DFT results

monoclinic Y$_2$Mn$_2$CSi$_2$ (C2/m, no. 12), spin-unpolarized
functional: DFT-PBEsol
volume: 15.2 Å³ per atom

CdMnGe (P4/nmm)
functional: r2SCAN+rVV10
volume: 18.0 Å³ per atom